First-principles data

## Zr3As2 (Pnma, no. 62), (100) surface, film thickness 10.5 Å
DFT-r2SCAN results
WF: 3.80 eV

## Ni4PdCo2 (R3m, no. 160), (11-20) surface, film thickness 5.0 Å
DFT-r2SCAN results
WF: 4.44 eV